Simulation summary

Ru5Ni (space group P-6m2) by rev-vdW-DF2 => N(E) within ~0.2 eV of E<sub>F</sub> 0.988 states/eV per atom
cubic Ga<sub>2</sub>Ir (space group #225) by N12-SX => N(E) within ~0.2 eV of E<sub>F</sub> 0.352 states/eV per atom, Fermi-surface average of v<sub>F</sub> 10.86 10⁵ m/s
trigonal PbSiSn<sub>2</sub> (space group #156), cell parameters taken from Sn<sub>2</sub>GeSi by BEEF-vdW => N(E) within ~0.2 eV of E<sub>F</sub> 0.184 states/eV per atom
hexagonal GeSn (space group #186), [0001] axis strained uniaxially by -0.5% by PBEsol => N(E) within ~0.2 eV of E<sub>F</sub> 0.039 states/eV per atom, E(ε) − E(0) 0.249 meV atom⁻¹, σ (uniaxial, tension positive) -0.539 GPa
trigonal NTiV (space group #156) by LDA => N(E) within ~0.2 eV of E<sub>F</sub> 0.421 states/eV per atom, Fermi-surface average of v<sub>F</sub> 2.180 10⁵ m/s
ε-Ag<sub>3</sub>Sn (space group #59), biaxially strained by +2% in the (001) plane, cell otherwise fixed by r2SCAN => N(E) within ~0.2 eV of E<sub>F</sub> 0.251 states/eV per atom, E(ε) − E(0) 8.591 meV atom⁻¹, average of the two in-plane principal stresses (tension taken as positive) 3.407 GPa
NiZnTe (space group F-43m) by r2SCAN => N(E) within ~0.2 eV of E<sub>F</sub> 0.260 states/eV per atom, Fermi-surface average of v<sub>F</sub> 5.036 10⁵ m/s
trigonal GeS<sub>3</sub>TeZr (space group #156), cell parameters taken from ZrSnS<sub>3</sub>Te by r2SCAN+rVV10 => N(E) within ~0.2 eV of E<sub>F</sub> 0.160 states/eV per atom